Simulation summary

the loss of one H atom from adsorbed NH3 to the Ru(0001) surface, leaving NH2* and H*, at a NH precoverage of 5.9 per nm² (slab cell with a surface area of 1.02 nm²) was studied in harmonic transition-state theory on rev-vdW-DF2 (remark: this method missed its lab check on clean surfaces' barriers), where its log10(k1/s⁻¹), forward step, T = 200 °C equals 3.0, its log10(k1/s⁻¹), forward step, T = 300 °C equals 4.8 and its log10(k1/s⁻¹), forward step, T = 400 °C equals 6.1. Within harmonic transition-state theory on r2SCAN+rVV10//rev-vdW-DF2, the reaction CHC(C)O* → CC(C)O* + H* on Mo(111) (remark: the same calculation in rev-vdW-DF2 missed its lab check on barriers) is found to have a log10(k1/s⁻¹), forward step, T = 200 °C of 0.8, a log10(k1/s⁻¹), forward step, T = 300 °C of 3.0, a log10(k1/s⁻¹), forward step, T = 400 °C of 4.5 and a log10 kb (s⁻¹ per site, unit coverages) at 300 °C of 4.6. the reaction Rh(PF3)* → Rh* + PF3* on Rh(111) precovered with 3.0 PF3 per nm² (1.01 nm² cell) was studied in harmonic transition-state theory on r2SCAN+rVV10//rev-vdW-DF2 (remark: the same calculation in rev-vdW-DF2 missed its lab check on clean surfaces' barriers; the layer rearranges into a higher form than its reference, and a lower one may exist; no saddle, and the path may rise further; the slab's lower magnetic state isn't used), where its log10(k1/s⁻¹), forward step, T = 200 °C equals 9.2, its log10(k1/s⁻¹), forward step, T = 300 °C equals 9.7, its log10(k1/s⁻¹), forward step, T = 400 °C equals 10.0 and its log10 kb (s⁻¹ per site, unit coverages) at 300 °C equals 8.5.